Calculated properties

When Cu2Al2SeS3 [C2] is calculated with r²SCAN, the binding energy of a hydrogen-like donor is 55.7 meV, the orbital radius of a hydrogen-like donor is 15.8 Å and the static permittivity that screens a point charge is 8.2.
When wolframite indium orthotantalate (gap: G0W0, wavelength: 589, thickness: 500) is calculated with r²SCAN with independent particles and G0W0's gap, the spread of the onset of absorption between polarisations is 0.13 eV, the absorption coefficient at 589 nm is 0.00 per μm, the limiting solar efficiency of a film 500 nm thick is 0.0 %, the electronic permittivity by independent particles is 4.10 and the Abbe number is 41.1.